Simulation summary

cubic Al (aluminum) (Fm-3m), cleavage along a (111) plane doped with Ca at Al sites, 3.63 Ca atoms/nm² (1 per 4 primitive surface cells), charge-neutral supercell, cleaved between atomic layers 2.30 Å apart by RPBE on rescaled r2SCAN geometries (remark: the same calculation in r2SCAN missed its lab check) -> change in relaxed cleavage energy per calcium atom (energy of segregation from the crystal to the cleaved surface, negative means embrittlement) -1.05 eV, relative shift of the relaxed separation work from the pure-crystal value -38.9 %